{"compound": "Ta at the Σ7 [-111] symmetric tilt boundary with a (321) boundary plane in bcc Mo", "system": "substitutional at a Mo site 2.3 Å from the GB plane, one solute per 0.93 nm²", "method": "r²SCAN", "remark": "this method missed its lab check", "segregation energy from substitutional solution in bulk molybdenum (negative when the solute is bound) [eV]": 0.00}